Simulation summary

Task: estimate the HSE06 result for a (010) surface slab of Cu2SnS3 (dicopper tin trisulfide) (around 11 Å in thickness, indices relative to the ordered structure's axes, outermost S exchanged for O).
Answer: electron affinity (EA) 4.77 eV

Q: What does HSE03 give for the (110) surface of pyrite-type palladium pernitride (film 3.4 angstroms in thickness)?
A: The electron affinity (EA) is 4.54 eV.

Q: What does r2SCAN give for the (110) surface of CuZnAs in F-43m (4.1 Å film)?
A: The electron affinity (EA) is 3.46 eV.

Task: estimate the LDA result for the (001) surface of calcium carbonate-IIIb (film 12.4 angstroms in thickness).
Answer: electron affinity (EA) 1.76 eV

Q: What does r2SCAN give for the (110) surface of Cu2ZrS3 in C2/m, No. 12 (film 10.9 angstroms in thickness)?
A: The electron affinity (EA) is 4.58 eV.

Q: What does r2SCAN give for the (010) surface of SnGeSi in Imma, No. 74 (film thickness: 4.2 Å, termination: H)?
A: The electron affinity (EA) is 3.49 eV.

Task: estimate the PBEsol result for Cl substituting for S (Cl_S) in a sheet of SrS2O6 (strontium dithionate) (Cl doping level: 7.14%).
Answer: electron affinity (EA) 5.06 eV

Task: estimate the r2SCAN result for a nanosheet of Sn2HfSiO6 in R3, No. 146 (4-layer-thick film) (remark: doubtful).
Answer: electron affinity (EA) 2.37 eV